Q: What does MACE-MPA-0 (machine-learned potential) give for WTi5 (space group R32)?
A: The wavenumber of the lowest-lying optical phonon at the Brillouin zone centre (negative if imaginary) is 52.57 1/cm.

Task: estimate the r2SCAN meta-GGA result for Mg3Nb2 (space group R-3m, rhombohedral).
Answer: wavenumber of the lowest-lying optical phonon at the Brillouin zone centre (negative if imaginary) -75.95 1/cm

Task: estimate the DFT (PBEsol) result for Ti2Os (space group P-3m1, trigonal).
Answer: wavenumber of the lowest-lying optical phonon at the Brillouin zone centre (negative if imaginary) 134.2 1/cm

Task: estimate the DFT (PBEsol) result for RuRh7 (space group Fm-3m).
Answer: wavenumber of the lowest-lying optical phonon at the Brillouin zone centre (negative if imaginary) 130.7 1/cm, electron-phonon coupling constant λ 0.394 and 300 K electron mean free path 6.733 nm

Q: What does SevenNet-l3i5 (machine-learned potential) give for Sr2MnO4 (space group I4/mmm) (+2.4% biaxial strain in the (100) plane, other dimensions held) (remark: not the ground state)?
A: The wavenumber of the lowest-lying optical phonon at the Brillouin zone centre (negative if imaginary) is 98.82 1/cm.

Task: estimate the HSE06 hybrid DFT result for KNa2TlBrCl3 (space group Pm, monoclinic) ((001) biaxial strain, ε = +3%).
Answer: wavenumber of the lowest-lying optical phonon at the Brillouin zone centre (negative if imaginary) 43.42 1/cm

Q: What does r2SCAN meta-GGA give for K5H4Br (space group Immm)?
A: The wavenumber of the lowest-lying optical phonon at the Brillouin zone centre (negative if imaginary) is 12.06 1/cm, the orientationally averaged electronic relative permittivity εr,∞ is 2.538 and the orientationally averaged refractive index in the long-wavelength limit is 1.593.

Q: What does PET-OMat-S (machine-learned potential) give for Sc3Co (space group P63/mmc, hexagonal) (fixed Sc3Sn cell)?
A: The wavenumber of the lowest-lying optical phonon at the Brillouin zone centre (negative if imaginary) is -125.5 1/cm.

Q: What does DFT (PBEsol) give for CuGaCl4 (space group I-4, tetragonal) ((001) biaxial strain, ε = +2%)?
A: The wavenumber of the lowest-lying optical phonon at the Brillouin zone centre (negative if imaginary) is 50.15 1/cm, the orientationally averaged electronic relative permittivity εr,∞ is 3.326, the orientationally averaged refractive index in the long-wavelength limit is 1.824 and the signed birefringence (nε − nω) is 0.071.

Q: What does r2SCAN meta-GGA give for YScGa2N4 (space group C2/m, monoclinic)?
A: The wavenumber of the lowest-lying optical phonon at the Brillouin zone centre (negative if imaginary) is 120.2 1/cm, the orientationally averaged electronic relative permittivity εr,∞ is 7.913 and the orientationally averaged refractive index in the long-wavelength limit is 2.813.

Q: What does HSE06 hybrid DFT give for V2Al3 (space group P4/m, tetragonal)?
A: The wavenumber of the lowest-lying optical phonon at the Brillouin zone centre (negative if imaginary) is 179.8 1/cm.

Q: What does DFT-LDA give for TiZn2Si (space group P4/mmm, tetragonal) ((001) biaxial strain, ε = -2%)?
A: The wavenumber of the lowest-lying optical phonon at the Brillouin zone centre (negative if imaginary) is 160.8 1/cm.

Task: estimate the DFT (PBEsol) result for In3Al3P2As4 (space group P3m1).
Answer: wavenumber of the lowest-lying optical phonon at the Brillouin zone centre (negative if imaginary) 31.40 1/cm

Q: What does DFT-LDA give for NiAs-type TiS ((10-10) biaxial strain, ε∥ = -2.4%, ε⊥ = 0)?
A: The wavenumber of the lowest-lying optical phonon at the Brillouin zone centre (negative if imaginary) is 284.9 1/cm.

Q: What does DFT (PBEsol) give for InAuSn (space group I4/mmm)?
A: The wavenumber of the lowest-lying optical phonon at the Brillouin zone centre (negative if imaginary) is 16.26 1/cm.

Task: estimate the r2SCAN meta-GGA result for GaAl2N3 (space group I4/mmm, tetragonal) (20 GPa).
Answer: wavenumber of the lowest-lying optical phonon at the Brillouin zone centre (negative if imaginary) 232.2 1/cm, lattice thermal conductivity at 300 K, averaged over x, y and z 54.68 W m⁻¹ K⁻¹, lattice thermal conductivity perpendicular to the c axis at 300 K 61.54 W m⁻¹ K⁻¹ and orientation-averaged phonon thermal conductivity at 300 K for isotopically pure material 55.44 W m⁻¹ K⁻¹

Task: estimate the MACE-MPA-0 (machine-learned potential) result for EuRhGa (space group P4/nmm, tetragonal).
Answer: wavenumber of the lowest-lying optical phonon at the Brillouin zone centre (negative if imaginary) 78.75 1/cm

Task: estimate the DFT-LDA result for SbTe2 (space group C2/m, monoclinic) (fixed AsTe2 cell).
Answer: wavenumber of the lowest-lying optical phonon at the Brillouin zone centre (negative if imaginary) 26.58 1/cm

Q: What does DFT (PBEsol) give for In3Ga2N4As (space group R3m) (+2.25% uniaxial strain along [0001], other dimensions held)?
A: The wavenumber of the lowest-lying optical phonon at the Brillouin zone centre (negative if imaginary) is 43.77 1/cm.

Q: What does PET-OMAD-S (machine-learned potential) give for AgAu2In (space group P4/mmm) (remark: doubtful: it relaxed to a cell whose proportions differ from the given one's by over 8%)?
A: The wavenumber of the lowest-lying optical phonon at the Brillouin zone centre (negative if imaginary) is 50.35 1/cm.

Q: What does MACE-MPA-0+D3(BJ) (machine-learned potential) give for TiNBr (space group R-3m)?
A: The wavenumber of the lowest-lying optical phonon at the Brillouin zone centre (negative if imaginary) is 69.00 1/cm.

Q: What does PET-OMat-S (machine-learned potential) give for PtPdIn (space group C2/m, monoclinic)?
A: The wavenumber of the lowest-lying optical phonon at the Brillouin zone centre (negative if imaginary) is 62.05 1/cm.

Q: What does DFT-LDA give for ordered Cd0.25Zn0.75S0.5Te0.5 (space group Pm, monoclinic)?
A: The wavenumber of the lowest-lying optical phonon at the Brillouin zone centre (negative if imaginary) is 37.89 1/cm.

Q: What does r2SCAN meta-GGA give for Sr2PtH4 (space group I4/mmm) (+2% biaxial strain in the (001) plane, other dimensions held)?
A: The wavenumber of the lowest-lying optical phonon at the Brillouin zone centre (negative if imaginary) is 76.47 1/cm.